B2GP-PLYP-D3(BJ)//ωB97X-D3(BJ) run on gas-phase dissociation NiCpH → NiCp + H (remark: not checked against measurements) finished: ΔE_diss(0 K) = 2.18 eV
B2GP-PLYP-D3(BJ)//ωB97X-D3(BJ) run on gas-phase dissociation MoCl2(PMe3) → MoCl2 + PMe3 (remark: not checked against measurements) finished: ΔE_diss(0 K) = 1.93 eV